First-principles data

Li<sub>2</sub>MnSeS (space group I2<sub>1</sub>2<sub>1</sub>2<sub>1</sub>) was studied in hybrid DFT (HSE06), where its calculated band gap equals 3.78 eV. LuO(OH) (lutetium oxyhydroxide) (space group Pmn2<sub>1</sub>) was studied in r²SCAN+rVV10, where its calculated band gap equals 4.92 eV.